## Ti3Mo5 (space group C2/m)
SevenNet-l3i5 (machine-learned potential) results
shear modulus (Hill average): 34.32 GPa
Young's modulus (Hill average): 97.34 GPa
Poisson's ratio (Hill average): 0.418
longitudinal speed of sound in a polycrystal: 5.472 km/s
transverse speed of sound in a polycrystal: 2.054 km/s
elastic Debye temperature: 275.9 K

## Ba3SrIr4 (space group Pm, #6)
PET-OMat-S (machine-learned potential) results
shear modulus (Hill average): 17.44 GPa
Young's modulus (Hill average): 47.11 GPa
highest zone-centre vibration of the computed cell: 244.6 cm⁻¹
energy of mixing from BaIr and SrIr in the Pnma structure: 6.733 meV/atom
Poisson's ratio (Hill average): 0.351
longitudinal speed of sound in a polycrystal: 2.976 km/s

## CsRbBr2F2 (space group Cmcm, #63)
PBEsol results
shear modulus (Hill average): 7.78 GPa
Young's modulus (Hill average): 20.71 GPa
highest zone-centre vibration of the computed cell: 288.1 cm⁻¹
energy of mixing from RbBrF and CsBrF in the I4/mmm structure: 5.992 meV/atom
Poisson's ratio (Hill average): 0.330
longitudinal speed of sound in a polycrystal: 2.743 km/s

## Zr6GaSb2 (space group P-62m, #189)
PET-MAD-S 1.6 (machine-learned potential) results
shear modulus (Hill average): 47.31 GPa
Young's modulus (Hill average): 123.3 GPa
elastic constant C11: 169.2 GPa
elastic constant C12: 75.20 GPa
elastic constant C13: 79.76 GPa
elastic constant C33: 136.0 GPa

## Ba4Li3AgHf2S10 (space group P1, #1)
PET-OMat-S+D3(BJ) (machine-learned potential) results
shear modulus (Hill average): 23.54 GPa
Young's modulus (Hill average): 60.04 GPa
highest zone-centre vibration of the computed cell: 467.4 cm⁻¹
Poisson's ratio (Hill average): 0.275
longitudinal speed of sound in a polycrystal: 3.938 km/s
transverse speed of sound in a polycrystal: 2.193 km/s

## CoCu4 (space group R-3m, #166)
PET-OMat-S (machine-learned potential) results
shear modulus (Hill average): 56.68 GPa
Young's modulus (Hill average): 151.2 GPa
elastic constant C11: 254.9 GPa
elastic constant C12: 117.4 GPa
elastic constant C13: 89.58 GPa
elastic constant C33: 261.1 GPa

## Pt8AgPd3Ge4 (space group Cm, #8)
PET-OMAD-S (machine-learned potential) results
shear modulus (Hill average): 45.61 GPa
Young's modulus (Hill average): 126.4 GPa
highest zone-centre vibration of the computed cell: 237.6 cm⁻¹
energy of mixing from Pt2PdGe and Pt2AgGe in the C2/m structure: -0.238 meV/atom
Poisson's ratio (Hill average): 0.385
longitudinal speed of sound in a polycrystal: 3.945 km/s

## Li4Ba2AsP3 (space group Amm2)
PBEsol results
shear modulus (Hill average): 40.69 GPa
Young's modulus (Hill average): 94.43 GPa
highest zone-centre vibration of the computed cell: 407.4 cm⁻¹
energy of mixing from Li2BaAs2 and Li2BaP2 in the I4/mmm structure: 4.791 meV/atom
Poisson's ratio (Hill average): 0.160
longitudinal speed of sound in a polycrystal: 5.083 km/s

## Ga5Al2N5AsP (space group Cm, #8)
PET-MAD-S 1.6 (machine-learned potential) results
shear modulus (Hill average): 81.13 GPa
Young's modulus (Hill average): 204.8 GPa
highest zone-centre vibration of the computed cell: 692.7 cm⁻¹
energy of mixing from Ga5Al2N5P2 and Ga5Al2N5As2 in the Cm structure: 1.810 meV/atom
Poisson's ratio (Hill average): 0.262
Vickers hardness (empirical estimate): 12.25 GPa

## Cd3Hg2S4Se (space group I-4m2, #119)
Stillinger-Weber (force field) results
shear modulus (Hill average): 31.97 GPa
Young's modulus (Hill average): 81.53 GPa
elastic constant C11: 106.2 GPa
elastic constant C12: 31.28 GPa
elastic constant C13: 43.27 GPa
elastic constant C33: 95.73 GPa

## Zr3Ti2O5 (space group C2/m, #12)
MACE-MPA-0 (machine-learned potential) results
shear modulus (Hill average): 57.34 GPa
Young's modulus (Hill average): 152.9 GPa
highest zone-centre vibration of the computed cell: 425.6 cm⁻¹
energy of mixing from TiO and ZrO in the C2/m structure: 15.62 meV/atom
Poisson's ratio (Hill average): 0.334
longitudinal speed of sound in a polycrystal: 6.282 km/s

## SrCaIrAuIn4 (space group P1, #1)
PET-OMat-S (machine-learned potential) results
shear modulus (Hill average): 22.42 GPa
Young's modulus (Hill average): 59.34 GPa
highest zone-centre vibration of the computed cell: 164.2 cm⁻¹
energy of mixing from Sr2IrAuIn4 and Ca2IrAuIn4 in the Amm2 structure: 3.569 meV/atom
Poisson's ratio (Hill average): 0.323
longitudinal speed of sound in a polycrystal: 3.230 km/s

## Sr4ZnCdGe4O2S12 (space group P-4, #81)
PBEsol results
shear modulus (Hill average): 21.29 GPa
Young's modulus (Hill average): 55.41 GPa
highest zone-centre vibration of the computed cell: 654.0 cm⁻¹
energy of mixing from Sr2ZnGe2OS6 and Sr2CdGe2OS6 in the P-421m structure: 0.793 meV/atom
Poisson's ratio (Hill average): 0.302
longitudinal speed of sound in a polycrystal: 4.489 km/s

## Mn2Fe4CoNi4Pd (space group Pmm2, #25)
PET-OMat-S (machine-learned potential) results
shear modulus (Hill average): 77.63 GPa
Young's modulus (Hill average): 183.6 GPa
highest zone-centre vibration of the computed cell: 272.6 cm⁻¹
energy of mixing from Mn2Fe4CoNi5 and Mn2Fe4CoPd5 in the Pmm2 structure: 12.15 meV/atom
Poisson's ratio (Hill average): 0.183
longitudinal speed of sound in a polycrystal: 4.749 km/s

## Fe6Co2Pd3Ni (space group P4mm, #99)
EAM (force field) results
remark: doubtful: it relaxed to a cell whose proportions differ from the given one's by over 8%
shear modulus (Hill average): 33.75 GPa
Young's modulus (Hill average): 93.82 GPa
elastic constant C11: 212.6 GPa
elastic constant C12: 128.0 GPa
elastic constant C13: 159.4 GPa
elastic constant C33: 150.9 GPa

## Ag2SnSeTe2 (space group Cmc2_1, #36)
PBEsol results
shear modulus (Hill average): 12.44 GPa
Young's modulus (Hill average): 34.29 GPa
Poisson's ratio (Hill average): 0.378
longitudinal speed of sound in a polycrystal: 3.232 km/s
transverse speed of sound in a polycrystal: 1.432 km/s
elastic Debye temperature: 154.0 K

## lacunar spinel V4GeSe8 (space group F-43m)
PET-OMat-S (machine-learned potential) results
shear modulus (Hill average): 20.70 GPa
Young's modulus (Hill average): 54.92 GPa
elastic constant C11: 77.28 GPa
elastic constant C12: 40.66 GPa
elastic constant C44: 22.46 GPa
Poisson's ratio (Hill average): 0.327

## LiCu2TaSeS3 (space group Cm, #8)
PBEsol results
shear modulus (Hill average): 14.20 GPa
Young's modulus (Hill average): 35.94 GPa
highest zone-centre vibration of the computed cell: 428.0 cm⁻¹
energy of mixing from LiCu2TaSe4 and LiCu2TaS4 in the P-42m structure: -2.517 meV/atom
Poisson's ratio (Hill average): 0.265
longitudinal speed of sound in a polycrystal: 3.147 km/s

## Ba2Al (space group C2/m, #12)
PET-MAD-S 1.6 (machine-learned potential) results
shear modulus (Hill average): 9.73 GPa
Young's modulus (Hill average): 24.10 GPa
Poisson's ratio (Hill average): 0.238
longitudinal speed of sound in a polycrystal: 2.865 km/s
transverse speed of sound in a polycrystal: 1.681 km/s
elastic Debye temperature: 152.2 K

## Ca4Co3NiO4 (space group Fmmm)
MACE-MPA-0 (machine-learned potential) results
shear modulus (Hill average): 35.45 GPa
Young's modulus (Hill average): 92.58 GPa
highest zone-centre vibration of the computed cell: 633.0 cm⁻¹
energy of mixing from CaNiO and CaCoO in the P42/mmc structure: -5.242 meV/atom
Poisson's ratio (Hill average): 0.306
longitudinal speed of sound in a polycrystal: 5.611 km/s

## YSc2InN4 (space group Imma)
SevenNet-l3i5 (machine-learned potential) results
shear modulus (Hill average): 97.43 GPa
Young's modulus (Hill average): 246.1 GPa
Poisson's ratio (Hill average): 0.263
longitudinal speed of sound in a polycrystal: 7.308 km/s
transverse speed of sound in a polycrystal: 4.144 km/s
elastic Debye temperature: 586.6 K

## Nb4AlGeC2 (space group P-6m2, #187)
PET-MAD-S 1.6 (machine-learned potential) results
shear modulus (Hill average): 105.9 GPa
Young's modulus (Hill average): 266.1 GPa
elastic constant C11: 295.7 GPa
elastic constant C12: 89.85 GPa
elastic constant C13: 151.7 GPa
elastic constant C33: 268.1 GPa

## MgLaPt (space group P4/nmm, #129)
MACE-MPA-0 (machine-learned potential) results
shear modulus (Hill average): 19.93 GPa
Young's modulus (Hill average): 53.79 GPa
elastic constant C11: 82.11 GPa
elastic constant C12: 61.20 GPa
elastic constant C13: 49.85 GPa
elastic constant C33: 62.89 GPa

## Mn3Si2 (space group R-3m, #166)
PET-OMat-S (machine-learned potential) results
shear modulus (Hill average): 81.11 GPa
Young's modulus (Hill average): 204.3 GPa
elastic constant C11: 297.9 GPa
elastic constant C12: 124.5 GPa
elastic constant C13: 46.63 GPa
elastic constant C33: 259.2 GPa